Calculated properties

When the reaction Ir(MeCp)(cod)* → Ir(cyclo[C(CH2)CHCHCHCH])(cod)* + H* on Ir(111) (cod: 1,5-cyclooctadiene) is calculated with harmonic transition-state theory on r2SCAN+rVV10//rev-vdW-DF2 (remark: the same calculation in rev-vdW-DF2 missed its lab check on barriers; an adsorbate's ring lies on the surface, and has nearly left its metal), the log10 of the reverse rate coefficient in s⁻¹ per surface site at 300 °C, for unit coverages of the reacting species is -18.7. We ran harmonic transition-state theory on rev-vdW-DF2 on the reaction Ni(dmap)* → Ni* + dmap* on Al/Ni-terminated NiAl(110) precovered with 5.3 Al(CH3) per nm² (0.94 nm² cell, dmap: 1-dimethylamino-2-propoxide) (remark: this method missed its lab check on clean surfaces' barriers; an adsorbed state may be short-lived; the saddle has no imaginary mode on a rigid slab; a lower path may have been missed; DFT didn't follow the whole path) and found that its log10 of the reverse rate coefficient in s⁻¹ per surface site at 300 °C, for unit coverages of the reacting species is 1.8. We ran harmonic transition-state theory on RPBE//rev-vdW-DF2 on the surface step AlH(CH3)2(ads) → AlH(CH3)(ads) + CH3(ads) on Al/Rh-terminated RhAl(110) with a preadsorbed PF3 coverage of 3.0 nm⁻² (simulation cell of 1.01 nm² in the surface plane) (remark: a bond is so stretched that an adsorbate may be little more than its pieces; the layer rearranges into a higher form than its reference, and a lower one may exist) and found that its log10 of the reverse rate coefficient in s⁻¹ per surface site at 300 °C, for unit coverages of the reacting species is 4.6. We ran harmonic transition-state theory on RPBE//rev-vdW-DF2 on the reaction RhCp(CO)2* → Rh(cyclo[CCHCHCHCH])(CO)2* + H* on Rh(211) (remark: an adsorbate's ring lies on the surface, and has nearly left its metal; the barrier may be too low, as DFT didn't follow the whole path; it probably has a faster way to split) and found that its log10 of the reverse rate coefficient in s⁻¹ per surface site at 300 °C, for unit coverages of the reacting species is 9.8. We ran harmonic transition-state theory on rev-vdW-DF2 on Si2H6* → SiH3SiH2* + H* on Mo(321) precovered with 5.4 Si/nm² (simulation cell of 1.11 nm² in the surface plane) (remark: this method missed its lab check on clean surfaces' barriers; a bond is so stretched that an adsorbate may be little more than its pieces) and found that its log10 of the reverse rate coefficient in s⁻¹ per surface site at 300 °C, for unit coverages of the reacting species is 5.3. We ran harmonic transition-state theory on RPBE//rev-vdW-DF2 on the reaction cyclo[C(CHCH2)CHCHCHCH]* → cyclo[C(CCH2)CHCHCHCH]* + H* on Ni-terminated δ-Ni2Si(100) (axes b < a < c) precovered with 15.3 Si per nm² (simulation cell of 1.05 nm² in the surface plane) (remark: the surface itself rearranges; the barrier may be too high, as the path starts above the reactants' lowest state) and found that its log10 of the reverse rate coefficient in s⁻¹ per surface site at 300 °C, for unit coverages of the reacting species is 2.8. When the elementary step O3* → O2* + O* on O-covered Ru(10-15) with 8.9 preadsorbed O atoms per nm² (simulation cell of 1.35 nm² in the surface plane) is calculated with harmonic transition-state theory on rev-vdW-DF2 (remark: this method missed its lab check on clean surfaces' barriers; the layer rearranges into a higher form than its reference, and a lower one may exist; the search may have missed a lower arrangement of the layer; the barrier may be far too high, as the top wasn't joined to the reactant; no saddle, as the path falls straight to the products), the log10 of the reverse rate coefficient in s⁻¹ per surface site at 300 °C, for unit coverages of the reacting species is -10.5. We ran harmonic transition-state theory on optB88-vdW//rev-vdW-DF2 on the WSi2(112) surface reaction SiH2I2* → SiH2I* + I* (tetragonal structure, Si-terminated slab, 5.6 at./nm² of preadsorbed I) (simulation cell of 1.24 nm² in the surface plane) (remark: the same calculation in rev-vdW-DF2 missed its lab check on clean surfaces' barriers; the surface itself rearranges; the layer rearranges into a higher form than its reference, and a lower one may exist; an adsorbed state may be short-lived; the layer has a lower arrangement that the search missed; may include a further rebuilding of the surface) and found that its log10 of the reverse rate coefficient in s⁻¹ per surface site at 300 °C, for unit coverages of the reacting species is 1.5. When the splitting of surface-bound SiI3N(C(CH3)(NCH3))(CH3) into surface-bound SiI2N(C(CH3)(NCH3))(CH3) and one iodine adatom on the CoSi2(110) face terminated by both cobalt and silicon is calculated with harmonic transition-state theory on RPBE//rev-vdW-DF2 (remark: the saddle has no imaginary mode on a rigid slab; DFT didn't follow the whole path), the log10 of the reverse rate coefficient in s⁻¹ per surface site at 300 °C, for unit coverages of the reacting species is -9.6 and the log10 of the reaction probability per gas-surface collision at 300 °C is -21.4. When the bond scission step CoH(PF3)4* → Co(PF3)4* + H* on the Co/Si-terminated (100) facet of CoSi at an initial coverage of 5.1 P* per nm² (simulation cell of 1.56 nm² in the surface plane) is calculated with harmonic transition-state theory on RPBE//rev-vdW-DF2 (remark: the surface itself rearranges), the log10 of the reverse rate coefficient in s⁻¹ per surface site at 300 °C, for unit coverages of the reacting species is 8.1. When Ru(C2H5)F4* dissociation into RuF4* and C2H5* on the Al/Ru-terminated RuAl(110) surface is calculated with harmonic transition-state theory on r2SCAN+rVV10//rev-vdW-DF2 (remark: the same calculation in rev-vdW-DF2 missed its lab check on barriers; the energy of spin polarization is rev-vdW-DF2's; only an estimate, as no saddle converged; the slab's lower magnetic state isn't used), the log10 of the reverse rate coefficient in s⁻¹ per surface site at 300 °C, for unit coverages of the reacting species is -2.2. When the dissociation of adsorbed SiCl2F2 into adsorbed SiCl2F and F on Ni/Si-terminated NiSi(010) (b < a < c setting) is calculated with harmonic transition-state theory on RPBE//rev-vdW-DF2 (remark: the path may rise further; only an estimate, as no saddle converged), the log10 of the reverse rate coefficient in s⁻¹ per surface site at 300 °C, for unit coverages of the reacting species is -1.5 and the log10 of the reaction probability per gas-surface collision at 300 °C is -15.4. When the reaction Si3H8* → SiH3SiHSiH3* + H* on Si-terminated tetragonal MoSi2(112) precovered with 4.0 N(CH3)2 per nm² (1.24 nm² cell) is calculated with harmonic transition-state theory on RPBE//rev-vdW-DF2, the log10 of the reverse rate coefficient in s⁻¹ per surface site at 300 °C, for unit coverages of the reacting species is 3.0 and the decadic logarithm of the reactive sticking coefficient at 300 °C in the absence of blocking by the layer is -28.5. We ran harmonic transition-state theory on r2SCAN+rVV10//rev-vdW-DF2 on the surface step AlH(CH3)2(ads) → AlH(CH3)(ads) + CH3(ads) on Al/Sc-terminated Al3Sc(111) with a preadsorbed N(CH3)2 coverage of 4.3 nm⁻² (simulation cell of 1.16 nm² in the surface plane) (remark: the same calculation in rev-vdW-DF2 missed its lab check on clean surfaces' barriers; the layer rearranges into a higher form than its reference, and a lower one may exist; the barrier may be far too high, as the path may not begin at the reactant's lowest pose; the surface itself rearranges) and found that its log10 of the reverse rate coefficient in s⁻¹ per surface site at 300 °C, for unit coverages of the reacting species is 0.8. When the reaction SiH2I2* → SiH2I* + I* on Si-terminated NbSi2(10-12) precovered with 7.8 CH3O per nm² (simulation cell of 1.53 nm² in the surface plane) is calculated with harmonic transition-state theory on r2SCAN+rVV10//rev-vdW-DF2 (remark: the same calculation in rev-vdW-DF2 missed its lab check on clean surfaces' barriers; the surface itself rearranges; the layer rearranges into a higher form than its reference, and a lower one may exist; an adsorbed state may be short-lived; the saddle has no imaginary mode on a rigid slab), the log10 of the reverse rate coefficient in s⁻¹ per surface site at 300 °C, for unit coverages of the reacting species is -6.1. We ran harmonic transition-state theory on RPBE//rev-vdW-DF2 on the reaction C2H6* → C2H5* + H* on Al/Cu-terminated θ-CuAl2(101) and found that its log10 of the reverse rate coefficient in s⁻¹ per surface site at 300 °C, for unit coverages of the reacting species is 0.8 and its log10 of the reaction probability per gas-surface collision at 300 °C is -18.1. When the reaction Pt(Cp)* → Pt(cyclo[CCHCHCHCH])* + H* on Pt(111) is calculated with harmonic transition-state theory on optB88-vdW//rev-vdW-DF2 (remark: the same calculation in rev-vdW-DF2 missed its lab check on barriers; an adsorbate's ring lies on the surface, and has nearly left its metal; the barrier may be too low, as DFT didn't follow the whole path), the log10 of the reverse rate coefficient in s⁻¹ per surface site at 300 °C, for unit coverages of the reacting species is 9.2. We ran harmonic transition-state theory on rev-vdW-DF2 on the reaction Si2H6* → 2 SiH3* on Ru/Si-terminated CsCl-type RuSi(110) precovered with 2.1 tmm per nm² (0.97 nm² cell, tmm: trimethylenemethane) (remark: this method missed its lab check on clean surfaces' barriers) and found that its log10 of the reverse rate coefficient in s⁻¹ per surface site at 300 °C, for unit coverages of the reacting species is 1.6 and its decadic logarithm of the reactive sticking coefficient at 300 °C in the absence of blocking by the layer is 0.0.